Simulation summary

transition state for the gas-phase ligand-exchange reaction TiI4 + Ga(CH3)3 → Ti(CH3)I3 + Ga(CH3)2I, step 1 of the 2-step singlet mechanism by ωB97X-D3(BJ) => gallium–iodine distance for the bond that the reaction forms 2.84 Å, Mayer bond order (MBO) of the Ga–I bond created during the reaction 0.23